Calculated properties

Calculations on the gas-phase dissociative electron attachment e⁻ + LaH(NEtMe)2 → LaH(NEtMe)⁻ + NEtMe with r2SCAN-D4//ωB97X-D3(BJ) (remark: not checked against measurements) yield a thermochemical threshold energy at 0 K of 2.81 eV.
With DFT (PBEsol), we obtain for silver as a solute on the (111) face of Co (Fm-3m) (surface: vicinal (332) (unreconstructed), step: B (close-packed, triangular microfacet), terrace width: 11.3 Å, line density: 1 Ag/7.3 Å of step, site: substitutional Ag_Co in the step edge) a magnetic moment of Ag of 0.0 μB.
With CCSD(T)//ωB97X-D3(BJ), we obtain for the gas-phase reaction e + MnBr(CO)<sub>3</sub> → CO⁺ + MnBr(CO)<sub>2</sub> + 2e (remark: not checked against measurements; some of this molecule's thresholds have a large triples correction) a thermochemical threshold energy at 0 K of 15.23 eV.
With r2SCAN meta-GGA, we obtain for an In atom (neighbours O at 2.11, 2.14, 2.15, 2.25 and 2.31 Å; H at 1.87 Å; nearest metal In at 2.95 Å; 1.87 Å from the defect) at interstitial H (charge -1; as H on metal; nearest metals In at 1.9 Å, In at 2.2 Å, Ga at 2.9 Å, Zn at 2.9 Å and In at 3.1 Å) in amorphous InGaZnO_x (In/Ga/Zn molar ratio 10/1/1) (remark: such values missed their lab check, which had only other elements; a learned potential made the glass; usually not the lowest form at this charge; the sign means little, as η is near 1) a quadrupole coupling C_Q of ¹¹⁵In of 222 MHz and a field-gradient asymmetry η of 0.98.
Calculations on an O atom (bonded to 2 In and 1 Ga; to 3 In and 1 Ga without the defect; 2.55 Å from the defect) at interstitial H (charge -1; as H on metal; nearest metals In at 1.8 Å, In at 2.0 Å, Ga at 2.9 Å, In at 3.1 Å and In at 3.3 Å) in amorphous In-Ga-O with In:Ga = 3:1 with r2SCAN meta-GGA (remark: not checked against measurements; a learned potential made the glass; usually not the lowest form at this charge; without the cell's charged background, about 0.2 eV higher per unit of positive charge; with the core hole its sign may differ) yield an initial-state O 1s binding-energy shift (relative to its element's mean in the defect-free film) of -0.58 eV and an initial-state O 1s binding-energy shift (relative to the same atom without the defect) of -0.49 eV.
Calculations on Tc at the Ga position in beta-gallium sesquioxide (C2/m, monoclinic) (charge +3, spin 1/2, on the Ga site with 4 O at a mean 1.84 Å, about Cs symmetry, nucleus: Ga with 6 O at 1.87 to 2.18 Å, 3.35 Å from the atom with the most spin) with r2SCAN on HSE06 geometries (remark: the isotropic part lacks core polarization; in a test radical the isotropic part was over 25% off the all-electron value) yield an isotropic ⁶⁹Ga hyperfine coupling a of 13.2 MHz and an axial ⁶⁹Ga hyperfine coupling b (A∥ = a + 2b) of 1.40 MHz.
With HSE06 hybrid DFT, we obtain for an Al vacancy near the heterointerface of Al<sub>0.5</sub>Ga<sub>0.5</sub>N grown pseudomorphically on GaN(0001) (GaN (000-1) N-face against Al<sub>0.5</sub>Ga<sub>0.5</sub>N, interface 2, 1.0 Å into Al<sub>0.5</sub>Ga<sub>0.5</sub>N, site bonded to 4 N) (remark: one site in one model; shallow levels aren't counted; the defect moves or rebonds away from this site) a stable charge with the Fermi level at the VBM of GaN of 3 e and a stable charge with the Fermi level at the CBM of GaN of -3 e.
Calculations on a Cl atom (bonded to Cl, and to O of the surface) of intact adsorbed Cl2 on hydroxyl-terminated wurtzite ZnO(0001) with bridging OH at a surface density of 5.6 nm⁻² (adsorbate coverage of 0.92 per nm²) with HSE06 ΔSCF on r2SCAN+rVV10 geometries (remark: not checked against measurements; the slab has an unscreened polarization field; partly dissociated, with a bond stretched by over 18%; at best metastable, as a reacted form is lower; a bond of the surface opens; less sure, as electrons probably drifted into a level that the hole pulls down) yield a core-level Cl 2p3/2 binding-energy shift (relative to Cl bonded to Cl in gaseous Cl2) of -3.97 eV.
Calculations on one Rh atom replacing one Si atom 5.3 Å under the Si-terminated (021) face of ZrSi<sub>2</sub> (axes c < a < b, Rh relaxes off the site) with RPBE on rescaled rev-vdW-DF2 geometries (remark: the same calculation in rev-vdW-DF2 missed its lab check on pure metals) yield a substitution energy (Rh taken from solid Rh, Si returned to solid Si) of 0.24 eV.
With r2SCAN with semicore states, we obtain for a Ga atom (bonded to 4 O at 1.81 to 1.89 Å) in amorphous Ga-Zn oxide (Ga:Zn = 1:5) (defect-free, quenched sample 6) (remark: such values missed their lab check; a learned potential made the glass; the sign means little, as η is near 1) a quadrupole coupling C_Q of ⁷¹Ga of -13.5 MHz.
Calculations on a primary N recoil in GaN (P6<sub>3</sub>mc) (wurtzite, coordinated by 4 Ga, 192-atom supercell at 0 K, recoil direction about 3° from [000-1] and 3° from the direction to a bonded neighbor, impact parameter 0.1 Å with the Ga atom 1.9 Å ahead, single trajectory at a recoil energy of 74 eV) with RPBE on r2SCAN geometries (remark: not checked against measurements) yield an energy stored in the relaxed damage of 7.71 eV.
With DFT (PBEsol), we obtain for the band of the bend of OH bonded to Ga and Hf (the higher in wavenumber of 2 such; one mode per cell) at the reacting site after the step O-HfCl3* + H2O → O-HfCl2(OH)* + HCl (earlier: HfCl4 binds at O-H and loses Cl as HCl) on amorphous InGaZnO<sub>4</sub> slab bearing 6.9 OH per square nanometer of surface (1.2 nm² supercell) (remark: not checked against measurements; one small patch, and a learned potential made the glass; other bonds also changed, which the equation doesn't show; the product may have lower forms) an infrared intensity (per cell, field normal to the surface) of 26 km/mol.
Calculations on Ca on Al's site next to Zr on Al's site in wurtzite AlN (P63mc) (charge 0, atom: Zr with 5 N at 2.00 to 2.82 Å, part of the defect) with PBEsol ΔSCF on r2SCAN geometries (remark: such values missed their lab check, which had only other elements) yield a core-level Zr 3d binding-energy shift (relative to Zr on Al's site at charge +1) of -0.73 eV.
Calculations on the gas-phase adduct of InCl<sub>3</sub> with HBr preceding protonolysis to InBrCl<sub>2</sub> and HCl (2S+1 = 1) with ωB97X-D3(BJ) yield a H-Cl distance (bond that the reaction forms) of 2.92 Å and a H-Cl Mayer bond order (bond that the reaction forms) of 0.00.
With CCSD(T)//ωB97X-D3(BJ), we obtain for the gas-phase dissociative ionization e⁻ + TiCl2(NMe2) → TiCl2 + NMe2⁺ (rearranged) + 2 e⁻ (remark: not checked against measurements) a thermochemical threshold energy at 0 K of 9.45 eV.
Calculations on a parallel bilayer of CdI2-type ZnBr2 on ZrS2 in AbC AbC stacking (sites lettered from the bottom, anions in capitals, strained to a common lattice) with rev-vdW-DF2 (remark: not checked against measurements) yield an electrostatic potential step (vacuum above minus below) of 95.4 mV, an interlayer shear mode of rigid layers of 16.7 cm-1 and an interlayer breathing mode of rigid layers of 34.3 cm-1.
Calculations on Mo at the Al site near the interface of a-Al<sub>2</sub>O<sub>3</sub> on ML MoS<sub>2</sub> (site in the amorphous Al<sub>2</sub>O<sub>3</sub> film, 2.0 Å off interface 1, CN = 4 (O)) with TASK (remark: one site in one model; one charge is only metastable; includes a wider rearrangement of the stack; the defect moves or rebonds away from this site; not converged with the cell's size; the same calculation in HSE06 missed its lab check) yield a transition level above valence band of monolayer MoS2 (+2/+1) of 1.97 eV.
With r2SCAN meta-GGA, we obtain for an O atom (bonded to 2 In, 1 Ga and 1 Zn; 3.68 Å from the defect) at an O vacancy with one H 4.1 Å away (charge -1; as H on metal; the missing O was bonded to 3 In and 1 Ga; the metals nearest to the vacant site are In at 1.6 Å, In at 1.7 Å, In at 2.5 Å, In at 3.3 Å and In at 3.4 Å) in amorphous InGaZnO_x (In/Ga/Zn molar ratio 4/1/1) (remark: such values missed their lab check; a learned potential made the glass; it may ionize in a larger cell; metals trap two of the electrons, and in HSE06 such forms are almost never as stable as charge +1) a quadrupole coupling C_Q of ¹⁷O of 4.55 MHz and a field-gradient asymmetry η of 0.78.
With HSE06 hybrid DFT, we obtain for Ru incorporated on the Ga sublattice (Ru<sub>Ga</sub>) in Al<sub>3</sub>GaP<sub>4</sub> (P-43m) (alloy with an ordered atomic arrangement) a highest stable charge of 1 e.
With r2SCAN on r2SCAN+rVV10 geometries, we obtain for a C atom (bonded to 3 C and Sr; one of 10 alike) of intact adsorbed Sr(C5Me5)2 on α-cristobalite SiO<sub>2</sub>(101) surface with 4.9 single silanol groups per nm² (adsorbate coverage of 0.61 per nm²) (remark: at best metastable, as a reacted form is lower) a Bader charge of C (ground state) of -0.17 e, a Bader charge of C (with the core hole, counting its charge) of -1.27 e, an adsorbate's gain of Bader electrons with the core hole (which overstates the charge transfer) of 0.06 and a range of the initial-state C 1s shifts over the like atoms (highest less lowest) of 0.41 eV.
With DFT (PBEsol), we obtain for a single Ti adatom on Pd(100) (remark: the same calculation in r2SCAN+rVV10 missed its lab check on barriers; the adatom is metastable, as it's lower once it enters or rearranges the surface) a hopping diffusion barrier in the easiest direction of 1.322 eV and a barrier for exchange with a surface atom of 0.472 eV.
Calculations on Si–C scission (cluster: Si(OH)<sub>3</sub>-CH<sub>3</sub>, model for: low-k OSG, etchant: aq. OH⁻) (associative attack at 1 molar etchant, with 2 more water molecules included explicitly) with ωB97M-V/SMD//B3LYP-D4 (remark: this method missed its lab check; B3LYP-D4 and ωB97M-V disagree, so the saddle may be misplaced) yield a gas-phase electronic part of the Gibbs energy barrier at 25 °C of 118.6 kJ/mol, a continuum solvation part of the Gibbs energy barrier at 25 °C of 10.5 kJ/mol, a zero-point part of the Gibbs energy barrier at 25 °C of -7.5 kJ/mol, a thermal enthalpy part of the Gibbs energy barrier at 25 °C of -0.6 kJ/mol and an entropic (-TΔS) part of the Gibbs energy barrier at 25 °C of 1.5 kJ/mol.
With HSE06 on r2SCAN geometries, we obtain for Ge on In's site at the P core of the perfect 60° dislocation in InP (F-43m) (Burgers vector 1/2⟨110⟩, line along ⟨110⟩, glide plane (111), core structure: glide set, with a 5/7 ring and a single period, one defect per 16.7 Å of line) (remark: the same calculation in r2SCAN missed its lab check in Si; includes the potential of a charged line, which depends on the cell) a binding energy to the dislocation (positive if they attract, Fermi level 0.81 eV above the valence band) of 0.75 eV and a binding energy to the dislocation (positive if they attract, Fermi level 1.2 eV above the valence band) of 0.75 eV.
With ωB97M-V//ωB97X-D3(BJ), we obtain for the silyl-transfer reaction MoO<sub>2</sub>Br<sub>2</sub> + Si<sub>2</sub>Cl<sub>6</sub> → MoO<sub>2</sub>(SiCl<sub>3</sub>)Br + SiBrCl<sub>3</sub> in the gas phase a Eckart tunneling factor at the highest transition state (100 °C) of 1, a Eckart tunneling factor at the highest transition state (200 °C) of 1, a Eckart tunneling factor at the highest transition state (300 °C) of 1 and a Eckart tunneling factor at the highest transition state (400 °C) of 1.
With HSE06 hybrid DFT, we obtain for interstitial H near the interface of Al2O3 on In-terminated InAs(001) (0.9 Å into the amorphous Al2O3 from interface 2, the lower cation-terminated (001) face of InAs against Al2O3, bonded to 1 O at charge +1, bonded to 1 Al at charge -1) (remark: one site in one model; one charge is only metastable; includes a wider rearrangement of the stack; not converged with the cell's size; its depth differs with its charge; this method missed its lab check; includes rebonding) a mass-weighted displacement ΔQ between the charge states (+1/-1) of 17.5 amu^½ Å.
Calculations on an O atom (neighbours Ga at 2.08 Å (which has 5 O), In at 2.17 Å (4 O), In at 2.25 Å (5 O), In at 2.32 Å (6 O); 3.05 Å from the defect) at an O vacancy (charge +2; the missing O was bonded to 3 In; nearest metals In at 2.3 Å, In at 2.6 Å, Ga at 2.9 Å, In at 3.3 Å and Ga at 3.4 Å) in amorphous In-Ga-O with In:Ga = 2:1 with r2SCAN with half a core hole (remark: such values missed their lab check; a learned potential made the glass) yield a shift of the onset of the O K-edge absorption (relative to the same atom without the defect) of -0.17 eV and a shift of the centroid of the O K-edge absorption (relative to the same atom without the defect) of -0.35 eV.
With r2SCAN ΔSCF on r2SCAN+rVV10 geometries, we obtain for a surface O atom (bonded to Si, and to Si of the adsorbate; level with the adsorbate-free surface's top heavy atom; one of 2 alike) beside the adsorbed product of the step O-H* + O-Si(SiCl3)Cl2* → (O)2Si(SiCl3)Cl* + HCl (earlier: Si2Cl6 binds at O-H and loses Cl as HCl; SiCl3 = trichlorosilyl) on OH- and H-passivated Si(100)-2×1 (one of each per dimer, OH lining one side of the row and H the other) (adsorbate coverage of 0.85 per nm²) (remark: its lab check passed, but had no case like this; the surface is metastable, as it has a lower form; the product may have lower forms) a core-level O 1s binding energy (from the vacuum level of the adsorbate-free surface, calibrated to one measured line) of 536.16 eV.
With r2SCAN ΔSCF, we obtain for As on Te's site next to P on Te's site in zinc-blende CdTe (F-43m) (charge +2, atom: P with 1 As at 2.34 Å and 3 Cd at 2.50 to 2.60 Å, part of the defect) (remark: such values missed their lab check, which had only other elements) a core-level P 2p binding-energy shift (relative to P on Te's site at charge -1) of 1.58 eV, an initial-state part of the P 2p shift (relative to P on Te's site at charge -1) of 1.54 eV and a final-state (screening) part of the P 2p shift (relative to P on Te's site at charge -1) of 0.04 eV.
Calculations on thermal ALD of W on W(110) from W(CO)6, then O2, then NH3 (doses: 10 Pa for 2 s then 100 Pa for 10 s then 100 Pa for 10 s, with 5 s purges) with a mean-field microkinetic model on rev-vdW-DF2 (worse than guessing on published processes) (remark: this model missed its lab check; the model has no sink for the precursor's carbon, so any that stays limits growth; saturation is unsure, as dense layers rebuild the surface; self-limited growth, with solid W17O47 favoured) yield a net W growth per cycle (200 °C) of 1.8 atoms/nm² and a net W growth per cycle (300 °C) of 2.3 atoms/nm².
With rev-vdW-DF2//r2SCAN+rVV10, we obtain for the ligand transfer F* + Hhfac → hfac* + HF, which hands hfac to a top Zr atom (originally bonded to 6 F) on (-111) crystal plane of beta-phase ZrF<sub>4</sub>, as a surface (surface unit cell of 1.80 nm²) (remark: r2SCAN+rVV10 missed its lab check on barriers; the barrier may be largely the molecule's release from another site) an activation barrier (from the adsorbed state) of 0.89 eV, a transition-state energy (relative to the separated reactants) of 0.13 eV, a reverse barrier (from the adsorbed products) of 0.10 eV and an overall barrier (largest rise from any state to a later one, desorption included) of 0.89 eV.
Calculations on a surface O atom (bonded to H and 2 Al, and to Al of the adsorbate; 0.1 Å above the adsorbate-free surface's top heavy atom) beside the adsorbed product of the step O-AlMe(OiPr)* + H2O → O-Al(OH)(OiPr)* + CH4 (earlier: AlMe2(OiPr) monomer binds at O-H and loses Me as CH4) on hydroxylated (0001) surface of α-Al<sub>2</sub>O<sub>3</sub> with a bridging OH density of 15.3 nm⁻² (adsorbate coverage of 0.73 per nm²) with r2SCAN on r2SCAN+rVV10 geometries (remark: the product may have lower forms) yield a Bader charge of O (ground state) of -1.49 e and a Bader charge of O (with the core hole, counting its charge) of -0.94 e.
Calculations on the reaction CoCp(CO)2* → Co(cyclo[CCHCHCHCH])(CO)2* + H* on Si-terminated CoSi2(111) precovered with 5.4 CH3 per nm² (1.49 nm² surface supercell) with RPBE//rev-vdW-DF2 (remark: the surface itself rearranges; the reactant is unbound in this method, so this means little) yield an activation barrier from the adsorbed reactant of 0.84 eV.